Computed values

We ran PBEsol on Si at the Σ7 (321)[-111] symmetric tilt grain boundary in bcc W (one solute atom per 0.94 nm²) (remark: only its sign in r2SCAN was checked against measurements) and found that its Rice-Wang embrittlement energy per solute atom, signed negative for embrittlers and positive for cohesion enhancers, solute at its lowest-energy site on either fracture surface is -0.88 eV.
We ran RPBE on lead solute at the Σ5 (210)[001] coincidence-site-lattice symmetric tilt boundary in bcc molybdenum (1 solute atom per 0.89 nm²) (remark: only its sign in r2SCAN was checked against measurements) and found that its change in ideal work of separation per segregant atom, Rice-Wang thermodynamic model, segregant remaining at its as-fractured site (negative if embrittling) is -1.94 eV.